Calculated properties

When a Mo atom (bonded to 2 O and 2 Cl, and to 2 O of the surface) of intact adsorbed MoO2Cl2 on ($\bar{1}$11)-oriented monoclinic ZrO$_2$ after surface hydroxylation (4.5 × 10¹⁴ OH/cm² in bridging sites) (adsorption density 0.75 nm⁻²) is calculated with r2SCAN on r2SCAN+rVV10 geometries (remark: a bond of the surface opens; less sure, as electrons probably drifted into a level that the hole pulls down), the Bader charge of Mo (with the core hole, counting its charge) is 2.29 e and the adsorbate's gain of Bader electrons with the core hole (which overstates the charge transfer) is 0.49. We ran r2SCAN + spin-orbit coupling + Boltzmann transport with a constant mean free path on orthorhombic La$_2$Rh$_3$Si$_5$ (Ibam, #72) (DFT-r2SCAN optimised structure, c$_0$ < a$_0$ < b$_0$) (remark: the same calculation in r2SCAN missed its lab check) and found that its apparent carrier density from the size of the mean Hall coefficient at 295 K is 1.51 ×10²² cm⁻³ and its Hall mobility at 295 K per nm of mean free path is 1.59 cm²/(V s). We ran ωB97X-D3(BJ) on gaseous MgF (name: magnesium monofluoride) and found that its Mg-F distance is 1.771 Å. We ran PBEsol ΔSCF on HSE06 geometries on a Hf atom (bonded to 6 O at 1.90 to 2.64 Å; 2.5 Å from the defect's centre; 0.8 Å into the monoclinic HfO2 from the interface) at an O vacancy (charge +1; spin moment 1 μB; 2.6 Å into the monoclinic HfO2 from the interface) in a stack of (001)-oriented monoclinic HfO$_2$ on amorphous SiO$_2$ (remark: atoms' shifts narrowly missed their lab check; one small model of the interface; the frozen core made Hf's shifts 21% too large in test molecules) and found that its initial-state part of the Hf 4f shift (relative to the mean line inside the monoclinic HfO2 without the defect) is -0.09 eV. When the H-O pair (interstitial H and O off-centre on a vacant Ir site) in Ir (Fm-3m) (108-site supercell, 4.22 Å apart, sharing no host neighbours, H beside 6 Ir, O beside 3 Ir) is calculated with PBEsol on rescaled r2SCAN geometries (remark: not checked against measurements; may include binding to the vacancy beside O), the binding energy (positive if they attract) is 0.076 eV. When thermal ALD of Mo on Mo(110) from Mo((CH3)3CN)2(N(CH3)2)2, then O2, then NH3 (doses: 10 Pa for 2 s then 100 Pa for 10 s then 100 Pa for 10 s, with 5 s purges) is calculated with a mean-field microkinetic model on rev-vdW-DF2 (worse than guessing on published processes) (remark: this model missed its lab check; the model has no sink for the precursor's carbon, so any that stays limits growth; saturation is unsure, as dense layers rebuild the surface; no growth of Mo, with solid MoO2 favoured; that may be false, as this functional puts deposition too far uphill), the net Mo growth per cycle (100 °C) is 0.00 atoms/nm², the net Mo growth per cycle (200 °C) is 0.00 atoms/nm², the net Mo growth per cycle (300 °C) is 0.00 atoms/nm² and the net Mo growth per cycle (400 °C) is 0.00 atoms/nm². When the SnS-type GeS monolayer (with -2% biaxial strain applied, after relaxing an initially polar structure) is calculated with DFT-LDA (remark: not checked against measurements), the lattice constant along the armchair axis is 3.885 Å, the lattice constant along the zigzag axis is 3.641 Å, the thickness between its outer atomic planes is 2.41 Å, the polar displacement of the metals along the armchair axis is 0.262 Å, the in-plane 2D polarization is 340 pC/m and the effective charge of a metal atom over its polar displacement is 5.7 e. We ran HISS on Ca on Ga's site next to a vacancy of N in wurtzite GaN (P63mc) (net spin 0 μB at charge +2 and 1 μB at charge +1) (remark: such values missed their lab check) and found that its emission width at 0 K (electron capture at charge +2) is 0.41 eV. When gaseous AlEt3(SMe2) is calculated with PBE0-D3(BJ), the dipole moment is 3.90 D, the HOMO energy is -6.36 eV, the computed HOMO-LUMO gap is 5.96 eV, the zero-point energy is 712.4 kJ/mol, the standard entropy at 298 K is 553 J/(mol K) and the harmonic wavenumber of the strongest infrared band is 3068 cm-1. When the etch step HCl(g) → Cl (on 1 Al) + H (on 1 O) (HCl splitting its H-Cl bond, starting over Al and O) on amorphous Al2O3 with 7.2 F per nm² (1.11 nm² cell) is calculated with r2SCAN+rVV10 (remark: one patch of a glass that a learned potential made; the surface is metastable, as it has a lower form; charges from the smooth valence density), the total Bader charge of the atoms that came from the gas (at the transition state) is -0.07 e. We ran r2SCAN+rVV10//rev-vdW-DF2 on the reaction SiHN(C(CH3)(NCH3))(CH3)* → Me-amd* + SiH* on Co/Si-terminated CoSi(100) (Me-amd: N,N'-dimethylacetamidinate) (remark: the same calculation in rev-vdW-DF2 missed its lab check; the slab's lower magnetic state isn't used) and found that its activation barrier from the adsorbed reactant is 0.09 eV. When Ba (Cmcm) (r2SCAN structure, axes a < c < b) is calculated with HSE06 hybrid DFT (remark: the structure isn't fully relaxed; the lattice has imaginary phonons at 295 K in one or more functionals), the ballistic conductance per area (across the (001) plane) is 0.208 ×10¹⁵ S/m², the ballistic conductance per area (across the (100) plane) is 0.201 ×10¹⁵ S/m², the ballistic conductance per area (across the (010) plane) is 0.185 ×10¹⁵ S/m², the ballistic conductance per area (across the (110) plane) is 0.197 ×10¹⁵ S/m², the ballistic conductance per area (across the (101) plane) is 0.207 ×10¹⁵ S/m² and the ballistic conductance per area (across the (011) plane) is 0.212 ×10¹⁵ S/m².